Simulation summary

gaseous GeF4(NH3), name: amminetetrafluorogermanium
functional: G0W0@ωB97X-D3(BJ)//ωB97X-D3(BJ)
remark: not checked against measurements
binding energy of occupied level 8 (counted from the highest, with levels of like energy grouped): 20.1 eV
binding energy of occupied level 9 (counted from the highest, with levels of like energy grouped): 30.5 eV
binding energy of occupied level 10 (counted from the highest, with levels of like energy grouped): 36.1 eV
binding energy of occupied level 11 (counted from the highest, with levels of like energy grouped): 36.9 eV

polar Pca2₁ Hf0.5Zr0.5O2 containing Ga on 12.5% of cation sites together with compensating O-site vacancies on 3.12% of O sites, (001)-oriented film at +2% biaxial strain, single Hf14Zr14Ga4O62 special quasirandom structure, lowest unconstrained polarization-switching path found for 32 formula units
functional: r²SCAN+rVV10
remark: the polar phase is strongly distorted
volume per cation site (at the transition state): 34.55 Å³
calculated band gap (at the transition state): 4.31 eV

one additional Cl atom incorporated in an amorphous Ta4N5 matrix, individual cell, minimum-energy site, local environment: Ta at 2.43, 2.57, 2.72, 3.11 Å
functional: r²SCAN
remark: a most stable site has a host atom moved to another place, and a lower one may have been missed; a learned potential made the glass
Bader charge of Cl: -0.69 e
rough partial volume of Cl: 17.0 Å³
largest displacement of a host atom (one of N): 2.91 Å

dissociation of adsorbed cyclo[C(CH2O)CHCHCHCH] into cyclo[C(CHO)CHCHCHCH]* and H* on Pt(111)
functional: rev-vdW-DF2
remark: this method missed its lab check
activation barrier from the adsorbed reactant: 0.35 eV

gaseous W(CO)4(NCMe), name: (acetonitrile)tetracarbonyltungsten
functional: G0W0@ωB97X-D3(BJ)//ωB97X-D3(BJ)
remark: not checked against measurements
binding energy of occupied level 1 (counted from the highest, with levels of like energy grouped): 7.7 eV
binding energy of occupied level 2 (counted from the highest, with levels of like energy grouped): 8.2 eV
binding energy of occupied level 3 (counted from the highest, with levels of like energy grouped): 8.7 eV
binding energy of occupied level 4 (counted from the highest, with levels of like energy grouped): 12.5 eV
binding energy of occupied level 5 (counted from the highest, with levels of like energy grouped): 12.7 eV
binding energy of occupied level 6 (counted from the highest, with levels of like energy grouped): 13.8 eV

amorphous Ga-Zn oxide (Ga:Zn = 1:2), O atom (neighbours Zn at 1.82 Å (which has 3 O), Zn at 1.93 Å (4 O), Zn at 1.95 Å (5 O); 3.61 Å from the defect) at an O vacancy (charge +2; the missing O was bonded to 2 Ga and 2 Zn; nearest metals Zn at 2.1 Å, Ga at 2.5 Å, Ga at 2.6 Å, Ga at 2.6 Å and Zn at 2.7 Å)
functional: HSE06 on r²SCAN geometries
remark: such values missed their lab check; a learned potential made the glass; the sign means little, as η is near 1
quadrupole coupling C_Q of ¹⁷O: 4.30 MHz
field-gradient asymmetry η: 0.95

molybdenite (molybdenum disulphide) in P63/mmc, #194, Ti_Mo-V_S, polytype 2H, measured unit-cell dimensions, charge q = -2
functional: r²SCAN
remark: the vacancy's electrons may be shared out unevenly
Bader charge of Mo (mean over 2 atoms 4.1 Å from the defect's centre): 1.21 e

HfZrO4 in Pc, W on Hf's site next to interstitial H, polar orthorhombic phase, Hf and Zr in alternate (001) planes, charge -1, C1 symmetry
functional: RPBE at r²SCAN's lattice
bond length H-W (at the defect): 1.716 Å

the reaction CH3CH* → CH3C* + H* on Al/Ru-terminated RuAl(110)
functional: rev-vdW-DF2
remark: the saddle is mainly another motion than the bond's breaking
C-H distance in the transition state (breaking bond): 1.13 Å
magnitude of the transition state's imaginary frequency (rigid slab): 179 cm-1
net Bader charge on the adsorbate in the transition state: -0.49 e
zero-point correction to the forward barrier: -0.03 eV

N/Cl anion-site codoped P21/c monoclinic ZrO2 at 1.56% and 1.56% of anion sites respectively, Zr32O62NCl supercell, cell shape and volume relaxed to zero stress
functional: r²SCAN+rVV10
mean static permittivity (at fixed strain): 20.3
lowest principal static permittivity (at fixed strain): 16.7
middle principal static permittivity (at fixed strain): 21.3
highest principal static permittivity (at fixed strain): 22.8

a single Au adatom at an A step (with a square microfacet) of Hf(0001)
functional: transition-state theory on r²SCAN+rVV10 with PBEsol's prefactor
remark: this method missed its lab check on barriers; the slab's magnetism may be an artefact
rate per path of hopping on the terrace (25 °C): 5.9e+07 s⁻¹
rate per path of hopping on the terrace (100 °C): 4.5e+08 s⁻¹
rate per path of hopping on the terrace (250 °C): 4.5e+09 s⁻¹
rate per path of hopping on the terrace (400 °C): 1.6e+10 s⁻¹

rutile-structured TiO2 with Ti-site co-substitution of 1 In and 1 V per 16-f.u. supercell, lowest-energy ordering found, stress-free Cm structure, ideal rutile setting with a ≤ b, clamped single-domain response at 0 K
functional: r²SCAN+rVV10 with PBEsol's Born charges and ε∞
remark: this method missed its lab check; the cell is polar, so this may be a frozen ferroelectric's response; undoped rutile TiO2 comes out much too soft
lowest principal static permittivity: 145
middle principal static permittivity: 154
highest principal static permittivity: 250

monoclinic hafnia in P21/c, #14, Si_Hf-Ta_Hf, charge -1, atom: O with 1 Ta at 2.02 Å and 2 Hf at 2.10 to 2.12 Å, 2.0 Å from the defect
functional: HSE06 ΔSCF on r²SCAN geometries
remark: such values missed their lab check
core-level O 1s binding-energy shift (relative to the same site in the perfect crystal): -0.66 eV
core-level O 1s binding-energy shift (relative to the mean over O's sites in the perfect crystal): -0.40 eV

[Ti(C6H4O2)(OH)(H2O)4]+ in water, pentagonal bipyramidal, singlet, ligand bound by 2 phenolic O; ligand, in any protonation state: catecholate
functional: ωB97M-V/SMD//B3LYP-D4 with 12 explicit outer waters
total intrinsic atomic orbital charge on the outer waters: 0.35 e

zinc-blende ZnSe in F-43m, N on Se's site, charge -1, atom: Zn with 1 N at 1.96 Å and 3 Se at 2.55 Å, 2.0 Å from the defect
functional: HSE06 ΔSCF on r²SCAN geometries
remark: such values missed their lab check, which had only other elements
core-level Zn 2p binding-energy shift (relative to the perfect crystal): -0.70 eV

orthorhombic iridium monosilicide in Pnma, #62, migration of the Ar interstitial, pathway passes through substitutional Ar on the Si site, with the Si atom kicked out
functional: r²SCAN+rVV10 on rescaled r²SCAN geometries
remark: not checked against measurements; the small cell strains the interstitial, raising its energy; the small cell strains the saddle, raising its energy; a lower path may have been missed
migration barrier for diffusion in three dimensions (without zero-point energy): 3.28 eV
migration barrier for diffusion in three dimensions (with zero-point energy from r2SCAN): 3.27 eV